| Formula | Method | Remark | Rate constant k(25 °C) per path for descent of the step by hopping [s⁻¹] | Rate constant k(100 °C) per path for descent of the step by hopping [s⁻¹] | Rate constant k(250 °C) per path for descent of the step by hopping [s⁻¹] | Rate constant k(400 °C) per path for descent of the step by hopping [s⁻¹] |
|---|---|---|---|---|---|---|
| lone copper adatom at a B step on Cu(111) whose edge has cobalt in every second site | transition-state theory on RPBE with PBEsol's prefactor | the same calculation in r2SCAN+rVV10 missed its lab check on barriers; the added element's arrangement is assumed | 1.3e+07 | 1.4e+08 | 2.2e+09 | 9.9e+09 |
| one Rh adatom at the A step of Ir(111), the step with a square microfacet | transition-state theory on PBEsol with r2SCAN+rVV10's prefactor | the same calculation in r2SCAN+rVV10 missed its lab check on barriers | 89 | 11000 | 2.7e+06 | 5.7e+07 |